Simulation summary

compound  case  theory  remark  result
oxygen vacancy near the a-HfO2/a-In3GaZn2O8 interface  3.9 Å into the amorphous In3GaZn2O8 from interface 2, at a site bonded to 4 In  DFT-HSE06  one site in one model; one charge is only metastable; the defect moves or rebonds away from this site; not converged with the cell's size; a lower structure may be missing; this method missed its lab check; includes rebonding  vertical transition level relative to the a-In3GaZn2O8 valence band maximum, q = +1 → +2 0.64 eV; configuration-coordinate difference ΔQ between the +2 and +1 charge states 19.9 amu^½ Å
oxygen vacancy near the a-Al2O3/a-In3GaZn2O8 interface  2.3 Å into the amorphous In3GaZn2O8 from interface 1, at a site bonded to 2 Ga + 1 Zn  DFT-HSE06  one site in one model; one charge is only metastable; includes a wider rearrangement of the stack; not converged with the cell's size; a lower structure may be missing; this method missed its lab check; includes rebonding  vertical transition level relative to the a-In3GaZn2O8 valence band maximum, q = +1 → +2 0.77 eV; Franck-Condon shift in the final state of the +1 → +2 charge transition 2.81 eV; configuration-coordinate difference ΔQ between the +2 and +1 charge states 25.3 amu^½ Å